Calculated properties

- Li2Na2OSe [No. 160], constrained to the Na2Li2OTe lattice: DFT-r2SCAN (remark: doubtful) directionally averaged hole effective mass (harmonic mean) 0.825 mₑ